Within ωB97X-D3(BJ), the gas-phase abstraction Rh(EtCp)(chd) + Br → Rh(cyclo[C(CHCH3)CHCHCHCH])(chd) + HBr (chd: 1,3-cyclohexadiene) is found to have a Hirshfeld charge on the Rh in the first product of 0.33 e, a Br-H distance (new bond in the second product) of 1.42 Å, a Br-H Mayer bond order (new bond in the second product) of 0.99 and a Hirshfeld charge on the Br in the second product of -0.10 e.